Calculated properties

unsupported 3-cation-layer (111) slab cleaved from ferroelectric o-Hf0.5Zr0.5O2 (Pca21), polarization along the c axis, alternating Hf/Zr layers, OH⁻ added to the positive side and H⁺ to the negative side, 1 of each per 45 Å² surface cell
functional: r2SCAN+rVV10
remark: not checked against measurements
surface energy γ (mean of both faces, relative to the crystal and free H2O at 0 K): 1.23 J/m²
energy with respect to the bulk monoclinic (P21/c) phase and isolated H2O at 0 K: 617.0 meV per cation
energy of the parent bulk crystal relative to the bulk monoclinic (P21/c) phase: 38.7 meV per cation
E(products) − E(reactants) per pair of charges put on the faces when the bare slab takes up H2O: -2.086 eV

unsupported 8-cation-layer (101) slab cleaved from ferroelectric o-HfO2 (Pca21), polar axis along c, under -1.5% biaxial strain, 1 OH⁻ adsorbed on the positive surface and 1 H⁺ on the negative surface per 35 Å² cell
functional: r2SCAN+rVV10
remark: not checked against measurements
surface energy γ (mean of both faces, relative to the equally strained crystal and free H2O at 0 K): 1.50 J/m²
energy relative to the bulk monoclinic (P21/c) phase without strain and free H2O at 0 K: 478.3 meV per cation
bulk energy difference ΔE (equally strained parent crystal minus unstrained monoclinic P21/c): 65.0 meV per cation

a free-standing (110) film of 4 cation layers cut from rutile (P42/mnm) TiO2, bare
functional: LDA on r2SCAN+rVV10 geometries
remark: not checked against measurements
surface energy γ (mean of both faces): 0.77 J/m²
magnitude of the vacuum-level offset between the two faces: 0.00 eV

slab model of the monoclinic ZrO2 (100) surface (P21/c, free-standing, 6 cation layers), +1.5% in-plane biaxial strain, unpassivated
functional: r2SCAN+rVV10
remark: not checked against measurements
surface energy γ (mean of both faces, relative to the equally strained crystal): 1.89 J/m²
excess energy over the strain-free bulk monoclinic polymorph (P21/c): 579.5 meV per cation
bulk energy difference ΔE (equally strained parent crystal minus unstrained monoclinic P21/c): 18.1 meV per cation
magnitude of the vacuum-level offset between the two faces: 0.00 eV

TiSi (Pnma), (010) surface plane, axes: 6.5 × 3.6 × 5.0 Å
functional: rev-vdW-DF2
remark: not checked against measurements
surface energy γ: 2.14 J/m²

Al3Sc (Pm-3m), (211) surface, outer planes as cut: AlSc/Al2/AlSc/Al2 at depths of 0.0/0.8/1.7/2.5 Å
functional: RPBE//rev-vdW-DF2
remark: not checked against measurements
surface energy γ (at mid-range chemical potentials): 1.28 J/m²

HfSi (Pnma), (110) surface, outer planes as cut: Si/Si/Hf/Hf at depths of 0.0/0.3/0.7/1.2 Å, axes: 6.9 × 3.8 × 5.2 Å
functional: rev-vdW-DF2
remark: not checked against measurements
surface energy γ (at mid-range chemical potentials): 2.05 J/m²
surface energy γ (Si-poor limit): 2.20 J/m²
surface energy γ (Si-rich limit): 1.89 J/m²

MoSi2 (I4/mmm), (102) surface plane, outer planes as cut: Si/Mo/Si/Si at depths of 0.0/0.4/0.9/1.2 Å, axes: 3.2 × 3.2 × 7.9 Å
functional: rev-vdW-DF2
remark: not checked against measurements
surface energy γ: 2.50 J/m²

AlNi (Pm-3m), (201) surface plane, Al-terminated (100) vicinal, no reconstruction, lowest-energy step termination at mid-range μ in PBEsol, lowest CN = 8 (Al), Al step excess of −0.5 atoms per period over bulk and terrace contributions
functional: LDA on rescaled PBEsol geometries
remark: not checked against measurements
surface energy γ (chemical potentials midway between the pure elements' limits): 2.07 J/m²